Computed values

formula	space group	theory	ρ × λ (worst axis) [×10⁻¹⁶ Ω m²]
In4SrBa3	P4/mmm	DFT-r2SCAN	287